r2SCAN run on monoclinic AlGa2La3Mg3Si3 in C2, no. 5 finished: mean distance from the Mg site to its 7 nearest neighbours = 3.051 Å